Calculated properties

C2H2* → 2 CH* on C-precovered Rh(111) (4.0 C/nm²), lateral cell area: 1.01 nm²
functional: r²SCAN+rVV10//rev-vdW-DF2
remark: the same calculation in rev-vdW-DF2 missed its lab check on clean surfaces' barriers; the barrier may be far too high, as the top wasn't joined to the reactant; any barrier to entering the layer is left out; no saddle, as the path falls straight to the products; the slab's lower magnetic state isn't used
maximum energy along the proposed reaction path, relative to the gas-phase reactant: -2.06 eV

reaction O2* → 2 O* on Ru(0001) precovered with 2.0 tmm per nm², 1.02 nm² cell, tmm: trimethylenemethane
functional: optB88-vdW//rev-vdW-DF2
remark: the same calculation in rev-vdW-DF2 missed its lab check on clean surfaces' barriers; any barrier to entering the layer is left out; no saddle, as the path falls straight to the products; the top lies below the separated reactants or products
maximum energy along the proposed reaction path, relative to the gas-phase reactant: -2.52 eV